DFT results

HSE06//r²SCAN+rVV10 predicts that the reaction H(surface) + HF(g) → F(surface) + H2(g) on mixed H/F-terminated Si(100)-(2×1), made from the one-H-per-dimer-atom surface by replacing 1.7 H per nm² with F (1.18 nm² surface cell) (remark: r2SCAN+rVV10 missed its lab check on metals) has a coverage-averaged reaction energy, 0 → this coverage of -0.83 eV and an avg. reaction energy, initial coverage 0.8 nm⁻², final coverage as stated of -0.83 eV.
RPBE//r²SCAN+rVV10 predicts that the reaction OH(surface) + HBr(g) → Br(surface) + H2O(g) on (0001)-oriented GaN with OH (θ = 0.75) and H₂O (θ = 0.25) on separate top Ga atoms, after Br-for-OH substitution at an areal density of 5.7 × 10¹⁴ cm⁻² (1.05 nm² surface cell) (remark: not checked against measurements; a rebuilt layer, which a real surface needn't reach; the polar slab has an unscreened field; the starting surface has a lower form) has a coverage-averaged reaction energy, 0 → this coverage of -0.40 eV and an avg. reaction energy, initial coverage 2.9 nm⁻², final coverage as stated of -0.16 eV.